{"compound": "NdAsSe", "space_group": "Pnma, no. 62", "method": "r2SCAN+rVV10", "average surface energy of the equilibrium crystal shape [J/m2]": 0.79, "fractional area of the dominant set of symmetry-equivalent faces on the Wulff polyhedron [%]": 50, "flatness of the minimum-surface-energy crystal shape": 1.53, "elongation of the equilibrium morphology": 1.01, "particle sphericity from the Wulff construction": 0.87, "energy of formation for a particle 5 nanometres in size [eV/atom]": -1.557}